ordered Zn$_{0.5}$Hg$_{0.5}$S (space group No. 11) | rev-vdW-DF2 | hole mass (harmonic mean over directions) 0.286 m_e
CdGa$_4$Sb$_4$Se (space group No. 160), +1.6% biaxial strain in the (0001) plane | PET-MAD-S 1.6 (machine-learned potential) | volume 30 Å³ per atom
KAgC2N2 (space group R-3m) | HSE06 | electron effective mass 0.88 electron masses
HoTeH (space group P-6m2) | r2SCAN (remark: not the ground state) | formation energy -1.2 eV per atom
BiHfZr2N4 (space group P2/m) | PBEsol | calculated band gap 0.0 eV
Hf2TiCrN4 (space group Imma), Imma order with 46% unlike pairs | HSE06 | magnetic moment 0.2 μB per atom
MgAl$_2$HfO$_6$ (space group No. 146) | PBEsol | electron effective mass 0.62 electron masses
Ti$_5$Pd$_2$NiSi$_8$ (space group No. 6), -1% biaxial strain in the (001) plane | PBEsol | volume 14 Å³ per atom
SrSbO$_3$ (space group No. 12), on the lattice of SrBiO3 | revM06 | calculated smallest direct gap 4.594 eV | median energy of the optical transitions 9.054 eV
Cr$_4$Ru (space group No. 87), -3% biaxial strain in the (100) plane | PBEsol | volume 11 Å³ per atom
BAlPSb (space group No. 42) | PBEsol | formation energy 0.1 eV per atom
CuSbTe$_3$ (space group No. 36) | r2SCAN (remark: doubtful: the gap is so narrow that the bands may be crossed or inverted) | calculated smallest direct gap 0.226 eV